[DFT-r2SCAN] CaGaF5 (C2/c): phonon free energy F_ph(50 K) = 52 meV per atom, phonon free energy F_ph(100 K) = 50 meV per atom, phonon free energy F_ph(200 K) = 37 meV per atom, phonon free energy F_ph(298 K) = 16 meV per atom, phonon free energy F_ph(600 K) = -87 meV per atom, phonon free energy F_ph(1000 K) = -280 meV per atom
[HSE06 with spin–orbit coupling] RhBi2 (P-1), electrons: 600 K Seebeck coefficient when doped to 1e+18 carriers per cubic centimeter = 8 μV K⁻¹, 600 K Seebeck coefficient when doped to 1e+19 carriers per cubic centimeter = 7 μV K⁻¹, 600 K Seebeck coefficient when doped to 1e+20 carriers per cubic centimeter = 1 μV K⁻¹, 600 K Seebeck coefficient when doped to 1e+21 carriers per cubic centimeter = -34 μV K⁻¹